First-principles data

transition-state theory on r2SCAN+rVV10 predicts that the reaction Ru(tmm)(CO)3 → Ru(tmm)(CO)2* + CO (Ru(tmm)(CO)3 = tricarbonyl(trimethylenemethane)ruthenium) at a full inhibitor layer of butylphosphonic acid (bound by BuPO3H2 + OH* → PC4H10O3* + H2O; 1.4 per nm²) on model native oxide of W: a-WO3, 4.1 OH nm⁻² (1.46 nm² cell, gas at 10 Pa) (remark: not checked against measurements; an unconfirmed saddle; one patch of a glass that a learned potential made; with estimated vibrations) has a log10(ν / s⁻¹) of the reaction out of the adsorbed state at 250 °C of 13.0 and a log10 of the surface reaction rate constant relative to the adsorbed state, k in s⁻¹, T = 250 °C of -3.1.
transition-state theory on r2SCAN+rVV10 gives the reaction [C4H9S]* + Hf(NO3)4 → NO3* + [C4H9S]Hf(NO3)3 at a full inhibitor layer of butanethiol (bound by BuSH → C4H9S* + ½ H2; 5.7 per nm²) on Ru(0001) (clean surface) (1.57 nm² cell, gas at 10 Pa) (remark: not checked against measurements; from a constrained structure, not a true saddle; the adsorbed precursor is ionized, so this holds only at about one per cell; with estimated vibrations) a log10(ν / s⁻¹) of the reaction out of the adsorbed state at 250 °C of 12.0 and a log10 of the surface reaction rate constant relative to the adsorbed state, k in s⁻¹, T = 250 °C of -25.5.
transition-state theory on r2SCAN+rVV10 gives the reaction HfCp(NMe2)3 → Hf(C5H5)(NMe2)2* + NMe2* (HfCp(NMe2)3 = (cyclopentadienyl)tris(dimethylamido)hafnium) at a full inhibitor layer of methanethiol (bound by MeSH → CH3S* + ½ H2; 8.1 per nm²), less one molecule per cell, on W(110) (clean surface) (1.48 nm² cell, gas at 10 Pa) (remark: not checked against measurements; from a constrained structure, not a true saddle; the reference layer relaxed to a lower form; with estimated vibrations) a log10(ν / s⁻¹) of the reaction out of the adsorbed state at 250 °C of 8.2 and a log10 of the surface reaction rate constant relative to the adsorbed state, k in s⁻¹, T = 250 °C of -39.9.
transition-state theory on r2SCAN+rVV10 predicts that the reaction HfCp2Cl2 → Hf(C5H5)2Cl* + Cl* (HfCp2Cl2 = dichlorobis(cyclopentadienyl)hafnium) on amorphous Ta2O5 with 4.7 OH per nm² (1.27 nm² cell, gas at 10 Pa) (remark: this method missed its lab check on sticking probabilities; one patch of a glass that a learned potential made; the slab has a lower form) has a log10(ν / s⁻¹) of the reaction out of the adsorbed state at 250 °C of 11.8 and a log10 of the surface reaction rate constant relative to the adsorbed state, k in s⁻¹, T = 250 °C of 7.0.
transition-state theory on r2SCAN+rVV10 gives the reaction [C5H13O2Si]* + HfCl4 → Cl* + [C5H13O2Si]HfCl3* at a full inhibitor layer of trimethoxy(propyl)silane (bound by Si(nPr)(OMe)3 + H* → SiC5H13O2* + CH4O; 2.3 per nm²) on hydroxylated monoclinic ZrO2(-111), with 4.5 bridging OH per nm² (1.33 nm² cell, gas at 10 Pa) (remark: not checked against measurements; from a constrained structure, not a true saddle; the constraint may raise the top; with estimated vibrations) a log10(ν / s⁻¹) of the reaction out of the adsorbed state at 250 °C of 11.3 and a log10 of the surface reaction rate constant relative to the adsorbed state, k in s⁻¹, T = 250 °C of 1.1.
transition-state theory on r2SCAN+rVV10 gives the reaction Ru(PhEt)(Et-chd·H)* + H2 → RuH(PhEt)(Et-chd·H)* + H* (with that H on an atom that held the fragment) on noncrystalline SiO2 having OH at an areal density of 4.1 per nm², plus the surface species produced by O-H* + Ru(PhEt)(Et-chd) → O-Ru(PhEt)(Et-chd·H)* (1.45 nm² cell, gas at 10 Pa) (remark: not checked against measurements; a lower path may exist; one patch of a glass that a learned potential made; other bonds change too; the precursor's own reaction is doubtful; the saddle may be that of another motion; the slab has a lower form; with estimated vibrations) a log10(ν / s⁻¹) of the reaction out of the adsorbed state at 250 °C of 12.2 and a log10 of the surface reaction rate constant relative to the adsorbed state, k in s⁻¹, T = 250 °C of 4.7.
transition-state theory on r2SCAN+rVV10 predicts that the reaction Hf(NMe2)4 → Hf(NMe2)3* + NMe2* (with further changes of bonds; Hf(NMe2)4 = tetrakis(dimethylamido)hafnium) on hydroxylated m-HfO2(-111) (2.3 terminal OH/nm², 2.3 bridging OH/nm²) (1.31 nm² cell, gas at 10 Pa) (remark: this method missed its lab check on sticking probabilities; with estimated vibrations) has a log10(ν / s⁻¹) of the reaction out of the adsorbed state at 250 °C of 12.7 and a log10 of the surface reaction rate constant relative to the adsorbed state, k in s⁻¹, T = 250 °C of 4.8.
transition-state theory on r2SCAN+rVV10 predicts that the reaction [C6H5S]* + RuO4 → [C6H5S]ORuO3* at a full inhibitor layer of benzenethiol (bound by PhSH → C6H5S* + ½ H2; 5.4 per nm²), less one molecule per cell, on Cu(111) (clean surface) (1.48 nm² cell, gas at 10 Pa) (remark: not checked against measurements; from a constrained structure, not a true saddle; the adsorbed precursor is ionized, so this holds only at about one per cell; the rate leaves out the wait in a deeper state, so may be far too fast; the top may be a constrained point on the way into the layer; with estimated vibrations) has a log10(ν / s⁻¹) of the reaction out of the adsorbed state at 250 °C of 12.1 and a log10 of the surface reaction rate constant relative to the adsorbed state, k in s⁻¹, T = 250 °C of 5.5.